Calculated properties

Fluorine in an interstitial position (F_i) in c-Si was studied in DD-RSH-CAM (remark: a lower state may be missing; this method missed its lab check), where its transition level ε(−/+) measured from the VBM equals 0.84 eV and its transition level ε(−/+) measured down from the CBM equals 0.24 eV.
the gas-phase reaction HfEtCl3 → HfCl3 + Et was studied in PBE0-D3(BJ) (remark: not checked against measurements), where its BDE at 298 K equals 293.8 kJ/mol and its reaction entropy at 298 K and 1 bar equals 173 J/(mol K).
the gas-phase reaction Mo(O)HCl2 → MoOCl + HCl was studied in transition-state theory on ωB97M(2)//PBE0-D3(BJ) (remark: not checked against measurements; the saddle lies below the separated products; the products need a change of spin), where its log10 k_uni (s⁻¹) in the high-pressure limit at 200 °C equals -10.3, its log10 k_uni (s⁻¹) in the high-pressure limit at 300 °C equals -6.0 and its log10 k_uni (s⁻¹) in the high-pressure limit at 400 °C equals -3.1.
Within r2SCAN on r2SCAN+rVV10 geometries, reacted SiH(NMe2)3 (split into C6H18N3Si (on Ir) and H (on Ir)) on adsorbate-free Ir(111) (coverage 0.98 per nm²) (remark: other products may be lower) is found to have a work function after adsorption of 3.59 eV.
InGaZnO4 (R3m) with Sn on 11.1% of the In sites (1.4×10²¹ cm⁻³) (crystal with Ga and Zn in separate layers, periodic array of neutral dopants, at the undoped r2SCAN lattice, no spin-orbit coupling) was studied in HSE06 on r2SCAN geometries (remark: this method missed its lab check), where its optical band gap widening of the undoped host with the same number of electrons in the rigid-band model equals 1.341 eV, its optical effective mass for the same electron doping modeled by a rigid Fermi-level shift in the undoped host equals 0.455 m₀ and its rigid-band unscreened plasma energy of the pristine host at equal electron density equals 2.03 eV.
the Cr + Ga system (two neutral atoms in free space) (lowest electronic state found, spin-unrestricted) was studied in scalar-relativistic r2SCAN, where its ⟨S²⟩(R = 0.6 Å) equals 0.76, its ⟨S²⟩(R = 0.7 Å) equals 0.76, its ⟨S²⟩(R = 0.8 Å) equals 0.76, its ⟨S²⟩(R = 0.9 Å) equals 0.76, its ⟨S²⟩(R = 1 Å) equals 0.81 and its ⟨S²⟩(R = 1.1 Å) equals 0.80.
Within PBEsol + Landauer transport, C_i at the Σ5(210)[001] STGB in L1_2 Al3Sc (2.68 solute atoms per nm²) (remark: the same calculation in r2SCAN missed its lab check on pure metals' clean boundaries) is found to have an excess specific resistance relative to the clean boundary of 0.85 fΩ m², a RA product of 2.33 fΩ m², an average reflection probability R of 57.4 % and an area-normalised Landauer conductance, G/A of 0.2462 ×10¹⁵ S/m².
One Ne atom in Si30C10O55H30 supercell representing OSG (SiCOH) with 1 terminal methyl per 3 Si was studied in PBE0-D3(BJ) on r2SCAN+rVV10 geometries (remark: not checked against measurements; the glass is a bond-switching model), where its median E_a for permeation (highest transition state on the easiest route through the glass vs. the free gas, n = 5 cells) equals 0.23 eV and its 5-cell median of the bottleneck energy on the easiest diffusion path through the glass, relative to the most stable site equals 0.30 eV.
Within transition-state theory on r2SCAN+rVV10, the reaction Si-H + H2 → Si-H + H2 of one molecule with one Si-H bond in amorphous Si36N22C28H54 (SiCN:H, [H] = 39 at.%) (at one 1.49 Å bond picked for a low transition state, with the attacked Si bonded to 1 H, 2 N and 1 C, and the leaving H to 1 Si) (remark: not checked against measurements; the glass is a bond-switching model; other bonds change too; rough, as the saddle's unstable mode wasn't resolved; no tunnelling or back reaction) is found to have a base-10 logarithm of the ZPE-inclusive rate prefactor in s⁻¹ at 900 °C of 10.2.
An O atom (bonded to 1 In, 1 Ga and 1 Zn; 2.67 Å from the defect) at an O vacancy holding two H (charge 0; as two H on metals; the missing O was bonded to 3 In and 1 Ga; nearest metals Ga at 1.7 Å, In at 2.1 Å, In at 2.3 Å, In at 2.6 Å and Zn at 3.4 Å) in InGaZnO4 (amorphous) was studied in DFT-r2SCAN (remark: such values missed their lab check; a learned potential made the glass; the sign means little, as η is near 1), where its ¹⁷O quadrupolar coupling constant C_Q equals 5.29 MHz and its asymmetry η_Q of the quadrupole coupling tensor equals 0.90.
An O atom (of a hydroxyl; neighbours In at 2.21 Å (which has 5 O), In at 2.25 Å (6 O); H at 0.968 Å; 0.97 Å from the defect) at interstitial H (charge -1; as a hydroxyl; nearest metals In at 2.6 Å, In at 2.6 Å, Zn at 2.7 Å, Zn at 2.8 Å and Zn at 3.0 Å) in a-In–Ga–Zn–O with cation ratio In:Ga:Zn = 2:1:2 was studied in HSE06 on r2SCAN geometries (remark: such values missed their lab check; a learned potential made the glass; it may ionize in a larger cell; metals trap two of the electrons, and in HSE06 such forms are almost never as stable as charge +1; includes a lasting rearrangement of the glass), where its ¹⁷O quadrupolar coupling constant C_Q equals -6.71 MHz and its asymmetry η_Q of the quadrupole coupling tensor equals 0.13.
The reaction Ca(hfac)2* → Ca vacancy + Ca(hfac)2(g) at a top Ca atom (originally bonded to 7 F) on CaF2 (111) surface (1.52 nm² cell) was studied in r2SCAN+rVV10 (remark: not checked against measurements), where its E_des of the etch product equals 4.99 eV.
Within ωB97M-V//ωB97X-D3(BJ), gaseous OsO2F⁺ (cation of: fluorodioxoosmium) is found to have a spin multiplicity of the ground state of 1.
a surplus Ru atom in BPSG with three B and two P atoms per 14 Si atoms (mean over cells' lowest sites) was studied in DFT-r2SCAN (remark: not checked against measurements; the glass is a bond-switching model), where its transition level ε(+/2+) measured from the VBM equals 1.60 eV, its transition level ε(0/+) measured from the VBM equals 3.12 eV and its transition level ε(−/0) measured from the VBM equals 3.91 eV.
the reaction CH3N(CH)CHCN(CH3)CH3* + O* → CH3N(CH)CHCN(CH2)CH3* + OH* on the Co(0001) surface was studied in harmonic transition-state theory on RPBE//rev-vdW-DF2, where its log10 of the forward reaction rate per site in s⁻¹ at unit coverages and 200 °C equals -0.9, its log10 of the forward reaction rate per site in s⁻¹ at unit coverages and 300 °C equals 1.5, its log10 of the forward reaction rate per site in s⁻¹ at unit coverages and 400 °C equals 3.2 and its lg(k_rev/s⁻¹) at 300 °C, site-normalised, unit coverages equals 4.1.
(O2)_i in amorphous In–Ga–Zn–O (In:Ga:Zn = 2:1:1) (at a site beside a void where it rests at charge 0 as a triplet O2 molecule, with O bonded to In at 2.43 Å, and O bonded to no metal) was studied in DD-PBE0 (remark: a learned potential made the glass; not checked against measurements, and a related check on crystals missed; one site in one model), where its transition level ε(2−/0) measured down from the CBM equals 0.91 eV, its transition level ε(−/0) measured down from the CBM equals 1.21 eV and its transition level ε(2−/−) measured down from the CBM equals 0.61 eV.